Calculated properties

Formula  System  Method  Remark  Charge state stable throughout the band gap of In0.5Ga0.5As [e]
As dangling bond (backed by two Ga and one In) with added OH near the interface of Al2O3 on In0.5Ga0.5As(110)  interface 2: lower (110) face of In0.5Ga0.5As abutting Al2O3, 1.0 Å into In0.5Ga0.5As  r2SCAN  one site in one model; shallow levels aren't counted; a lower structure may be missing; the passivant also bonds to other atoms  0.00
interstitial hydrogen close to the interface between pseudomorphic In0.5Ga0.5As and InP(001)  d = 8.9 Å from interface 1 into In0.5Ga0.5As, 1 As bond(s) for q = +1, 1 Ga bond(s) for q = -1  HSE06  one site in one model; shallow levels aren't counted  1